DFT results

## Sr₅ZnGa₂ [I4/mcm]
r2SCAN results
first-neighbor distance r(Ga–Ga): 2.47 Å
minimum strontium–gallium bond distance d_min: 3.38 Å
minimum strontium–zinc bond distance d_min: 3.54 Å

## Mg₂CuAu₃ [Cmmm]
r2SCAN results
minimum copper–gold bond distance d_min: 2.69 Å
minimum magnesium–gold bond distance d_min: 2.76 Å

## KMnBi [P4/nmm]
r2SCAN+rVV10 results
minimum manganese–bismuth bond distance d_min: 2.87 Å
minimum potassium–bismuth bond distance d_min: 3.55 Å

## CoPa6Br15 [Im-3m]
r2SCAN+U+rVV10 results
minimum cobalt–protactinium bond distance d_min: 2.70 Å
minimum protactinium–bromine bond distance d_min: 2.89 Å

## C₂H₁₀F₇N₂Ta [C2/c]
r2SCAN+rVV10 results
minimum nitrogen–hydrogen bond distance d_min: 1.03 Å
minimum hydrogen–carbon bond distance d_min: 1.09 Å
minimum hydrogen–fluorine bond distance d_min: 1.74 Å
minimum tantalum–fluorine bond distance d_min: 1.91 Å

## AuRu(SO₄)₂ [P1̄]
r2SCAN results
minimum sulfur–oxygen bond distance d_min: 1.46 Å
minimum ruthenium–oxygen bond distance d_min: 2.03 Å
minimum gold–oxygen bond distance d_min: 2.04 Å

## Rb3KAu2H6 [P-3m1]
r2SCAN results
minimum gold–hydrogen bond distance d_min: 1.71 Å
minimum potassium–hydrogen bond distance d_min: 2.68 Å
minimum rubidium–hydrogen bond distance d_min: 2.82 Å

## Mg₅Pd₆Cu [Immm]
r2SCAN results
minimum palladium–copper bond distance d_min: 2.67 Å
minimum magnesium–palladium bond distance d_min: 2.68 Å

## Y₂MnFeCl₂ [P3m1]
r2SCAN+rVV10 results
minimum manganese–iron bond distance d_min: 2.23 Å
minimum yttrium–chlorine bond distance d_min: 2.79 Å

## Ag2Bi2US6 [C2/m]
r2SCAN+rVV10 results
minimum uranium–sulfur bond distance d_min: 2.69 Å
minimum silver–sulfur bond distance d_min: 2.72 Å
minimum bismuth–sulfur bond distance d_min: 2.77 Å

## Ba₃YB₂₄ [P4/mmm]
r2SCAN results
first-neighbor distance r(B–B): 1.63 Å
minimum yttrium–boron bond distance d_min: 3.05 Å
minimum barium–boron bond distance d_min: 3.10 Å

## LaZn₃As₃ [Ama2]
r2SCAN results
minimum zinc–arsenic bond distance d_min: 2.40 Å
minimum lanthanum–arsenic bond distance d_min: 3.03 Å

## NbAgZn₂ [P4/mmm]
r2SCAN results
minimum silver–zinc bond distance d_min: 2.76 Å
minimum niobium–zinc bond distance d_min: 2.82 Å

## MgSb₂H₄F₁₆ [P1̄]
r2SCAN+rVV10 results
minimum hydrogen–fluorine bond distance d_min: 0.95 Å
minimum antimony–fluorine bond distance d_min: 1.86 Å
minimum magnesium–fluorine bond distance d_min: 1.97 Å

## Ba2CaBi2 [Ibam]
r2SCAN+rVV10 results
minimum calcium–bismuth bond distance d_min: 3.15 Å
minimum barium–bismuth bond distance d_min: 3.50 Å

## Sc4RuGa [P4/mmm]
r2SCAN results
minimum scandium–ruthenium bond distance d_min: 2.76 Å
minimum scandium–gallium bond distance d_min: 2.91 Å

## Y₂ScGa₂ [P4/mbm]
r2SCAN results
first-neighbor distance r(Ga–Ga): 2.59 Å
minimum scandium–gallium bond distance d_min: 2.98 Å
minimum yttrium–gallium bond distance d_min: 3.01 Å

## LaHfZrIr₂ [I4̄m2]
r2SCAN results
first-neighbor distance r(Ir–Ir): 2.63 Å
minimum hafnium–iridium bond distance d_min: 2.68 Å
minimum zirconium–iridium bond distance d_min: 2.68 Å
minimum lanthanum–iridium bond distance d_min: 3.47 Å

## Mg₂Pd₃Cu [P3̄m1]
r2SCAN results
minimum magnesium–palladium bond distance d_min: 2.61 Å
minimum palladium–copper bond distance d_min: 2.67 Å

## PbUO₄ [Pbcm]
r2SCAN results
minimum uranium–oxygen bond distance d_min: 1.90 Å
minimum lead–oxygen bond distance d_min: 2.40 Å

## NaTlReBr₆ [P3̄1c]
r2SCAN+rVV10 results
minimum rhenium–bromine bond distance d_min: 2.52 Å
minimum sodium–bromine bond distance d_min: 2.92 Å
minimum thallium–bromine bond distance d_min: 3.22 Å

## PrCoIn₅ [P4/mmm]
r2SCAN results
minimum cobalt–indium bond distance d_min: 2.70 Å
minimum praseodymium–indium bond distance d_min: 3.25 Å

## MgAgAu₂Zn [P2₁/m]
r2SCAN results
minimum gold–zinc bond distance d_min: 2.65 Å
minimum silver–zinc bond distance d_min: 2.72 Å
minimum magnesium–gold bond distance d_min: 2.79 Å

## C₁₁H₁₄ClN₃O₂S [P1̄]
r2SCAN+rVV10 results
minimum hydrogen–oxygen bond distance d_min: 0.97 Å
minimum hydrogen–nitrogen bond distance d_min: 1.02 Å
minimum carbon–hydrogen bond distance d_min: 1.08 Å
minimum carbon–oxygen bond distance d_min: 1.24 Å
minimum carbon–nitrogen bond distance d_min: 1.31 Å
first-neighbor distance r(C–C): 1.39 Å

## Ba2Pd6ZnP [R-3m]
r2SCAN results
minimum palladium–phosphorus bond distance d_min: 2.34 Å
minimum palladium–zinc bond distance d_min: 2.56 Å
minimum barium–palladium bond distance d_min: 3.36 Å

## BaYZn₄ [P6/mmm]
r2SCAN results
first-neighbor distance r(Zn–Zn): 2.64 Å
minimum yttrium–zinc bond distance d_min: 3.01 Å
minimum barium–zinc bond distance d_min: 3.64 Å

## Ce₂(CN₂)N₂ [P3̄m1]
r2SCAN results
minimum carbon–nitrogen bond distance d_min: 1.23 Å
minimum cerium–nitrogen bond distance d_min: 2.29 Å

## Sr₂Pt₂Zn₃ [C2/m]
r2SCAN results
minimum platinum–zinc bond distance d_min: 2.58 Å
minimum strontium–platinum bond distance d_min: 3.07 Å

## ErMn2 [Cmcm]
r2SCAN results
first-neighbor distance r(Mn–Mn): 2.72 Å
minimum erbium–manganese bond distance d_min: 3.18 Å

## CuTiTaS₄ [Imma]
r2SCAN results
minimum copper–sulfur bond distance d_min: 2.23 Å
minimum titanium–sulfur bond distance d_min: 2.46 Å
minimum tantalum–sulfur bond distance d_min: 2.47 Å

## C₈H₅Br₃FNO [P1̄]
r2SCAN+rVV10 results
minimum hydrogen–nitrogen bond distance d_min: 1.01 Å
minimum carbon–hydrogen bond distance d_min: 1.08 Å
minimum carbon–oxygen bond distance d_min: 1.21 Å
minimum carbon–fluorine bond distance d_min: 1.35 Å
first-neighbor distance r(C–C): 1.38 Å
minimum carbon–bromine bond distance d_min: 1.94 Å

## Sc₂Cu₂Si₃ [Cmcm]
r2SCAN results
first-neighbor distance r(Si–Si): 2.30 Å
minimum copper–silicon bond distance d_min: 2.32 Å
minimum scandium–silicon bond distance d_min: 2.77 Å